Simulation summary

We ran SevenNet-l3i5 (machine-learned potential) on cubic sodium (Im-3m, no. 229) (+6.75% shear strain between [110] and [001]) and found that its strain-induced change in total energy is 2.265 meV/atom and its τ_shear is 0.295 GPa.